Within PBEsol, Cu2CdTiS2Se2 (space group Fmm2) (on the lattice of Cu2ZnTiS2Se2) is found to have a frequency of the lowest Γ-point optical mode (negative values denote imaginary frequencies) of 31.00 cm^-1.
Be4ZrTi (space group Immm, #71) was studied in r2SCAN, where its frequency of the lowest Γ-point optical mode (negative values denote imaginary frequencies) equals 87.83 cm^-1.
Within LDA, TiRhCuSn (space group F-43m, #216) is found to have a frequency of the lowest Γ-point optical mode (negative values denote imaginary frequencies) of 109.2 cm^-1.
Within HSE06, D022 vanadium trialuminide (space group I4/mmm, #139) (+6.75% [100]/[001] shear strain) is found to have a frequency of the lowest Γ-point optical mode (negative values denote imaginary frequencies) of 219.4 cm^-1.
TlCdRhI6 (space group P312) was studied in PET-MAD-S 1.6 (machine-learned potential), where its frequency of the lowest Γ-point optical mode (negative values denote imaginary frequencies) equals 11.58 cm^-1.
Rb2Li4PSb (space group Pmm2) was studied in PBEsol, where its frequency of the lowest Γ-point optical mode (negative values denote imaginary frequencies) equals 39.60 cm^-1.
Within PBEsol, Hg2Zn4S5Se (space group R3m, #160) (biaxial ε_∥ = +2%, (0001) plane) is found to have a frequency of the lowest Γ-point optical mode (negative values denote imaginary frequencies) of 21.97 cm^-1.
WSi3C4 (space group Amm2) (-4.5% biaxial strain in the (001) plane, other dimensions held) was studied in GFN1-xTB (tight binding), where its frequency of the lowest Γ-point optical mode (negative values denote imaginary frequencies) equals 117.2 cm^-1.
ε-tantalum mononitride (space group P-62m, #189) (biaxial ε_∥ = +0.8%, (0001) plane) was studied in HSE06, where its frequency of the lowest Γ-point optical mode (negative values denote imaginary frequencies) equals 152.6 cm^-1.
CaLaZn3In (space group P3m1, #156) (lattice fixed to that of BaLaZn3In) was studied in HSE06, where its frequency of the lowest Γ-point optical mode (negative values denote imaginary frequencies) equals 52.71 cm^-1.
Within r2SCAN, Fr2Ag3I2Br3 (space group C2/m, #12) is found to have a frequency of the lowest Γ-point optical mode (negative values denote imaginary frequencies) of -29.96 cm^-1, an average high-frequency dielectric constant of 3.664 and a long-wavelength index of refraction (isotropic average) of 1.914.
niobium disulphide (NbS2) (space group R-3m, #166) ((0001) plane strained biaxially by -1.5%, remaining dimensions unchanged) was studied in HSE06+D3(BJ), where its frequency of the lowest Γ-point optical mode (negative values denote imaginary frequencies) equals 245.0 cm^-1.